Calculated properties

When Rb2GeIBr3 (Cm) is calculated with r2SCAN+rVV10, the energy relative to competing phases is 18 meV/atom.
We ran r2SCAN+rVV10 on CoSeBr$_2$ (No. 71) and found that its enthalpy of formation is -0.10 eV/atom.